| formula | space group | method | lattice constant a [Å] | lattice constant c [Å] |
|---|---|---|---|---|
| Pt2CuAl | P4/mmm | DFT (PBEsol) | 3.943 | 3.501 |